DFT results

Compound & Space group & Method & Result \\
\hline
Ag4Ga & I4/m & anisotropic Eliashberg theory in r2SCAN & superconducting temperature by anisotropic Eliashberg theory in r2SCAN, with any correction for spin-orbit coupling 0.3 K \\
Ti$_{5}$O$_{2}$ & C2/c, no. 15 & r2SCAN & bulk modulus 177 GPa \\
Cu3PS4 & Pmn21 & PBEsol & formation energy -0.33 eV/atom \\
TaWC & P3m1, no. 156 & r2SCAN & bulk modulus 300 GPa \\